Simulation summary

the niobium tungsten titanium carbide NbW$_3$Ti$_2$C$_3$ (No. 156) (on the lattice of NbW3Mo2C3) was studied in revTPSS, where its electronic density of states near the Fermi level (within about 0.2 eV) equals 0.413 states/eV per atom.

Within HSE06, CaMg2Al2Se6 (P1) is found to have a crystal density of 3.294 g/cm3, a mean distance to the closest neighbouring atom of 2.446 Å, an a-axis length of 7.440 Å, a lattice parameter b of 7.471 Å, a lattice parameter c of 7.665 Å and an average bond length from Mg to its 4 closest atoms of 2.559 Å.